r2SCAN on HSE06 geometries run on wurtzite aluminum nitride (space group P6₃mc), boron–boron complex (B(Al)–B(Al)), spin-1/2 center with charge +1 and roughly C1 symmetry finished: combined contribution of all aluminum atoms to the net spin magnetisation = 0.01 electrons, combined contribution of all boron atoms to the net spin magnetisation = -0.01 electrons, combined contribution of all nitrogen atoms to the net spin magnetisation = 1.00 electrons